Computed values

Mg1 O2 Sn1 [P4/nmm], (100) facet, 9.3 Å film by PBE+D3 -> calculated smallest direct gap 1.069 eV
Ga3AlP2As2 [R3m], (11-20) surface, 5.9 Å film by r2SCAN -> calculated smallest direct gap 0.698 eV